Computed values

crystal & symmetry & method & result \\
\hline
orthorhombic Ba4Pd3Pt & Pmm2 & r²SCAN & number of 5p electrons per barium atom in filled states 6.0; normalized first moment of the occupied Ba 5p projected density of states about E_F -13.62 eV; number of 4d electrons per palladium atom in filled states 9.7; normalized first moment of the occupied Pd 4d projected density of states about E_F -2.31 eV; number of 5d electrons per platinum atom in filled states 9.5; normalized first moment of the occupied Pt 5d projected density of states about E_F -2.33 eV \\
trigonal GeSn2Te3 & P-3m1 & r2SCAN+rVV10 & number of 5s electrons per tin atom in filled states 1.9; mean energy of the filled tin 5s states measured from the valence band edge -6.74 eV; number of 5p electrons per tin atom in filled states 2.0; number of 4s electrons per germanium atom in filled states 1.9; mean energy of the filled germanium 4s states measured from the valence band edge -7.95 eV; number of 4p electrons per germanium atom in filled states 2.1 \\
ScCd2Sn & P4/mmm & r²SCAN & number of 5p electrons per tin atom in filled states 3.5; normalized first moment of the occupied Sn 5p projected density of states about E_F -3.00 eV \\
tetragonal Br7CsHg2K2 & I4/mmm & r2SCAN+rVV10 & number of 4p electrons per bromine atom in filled states 5.6; mean energy of the filled bromine 4p states measured from the valence band edge -1.64 eV \\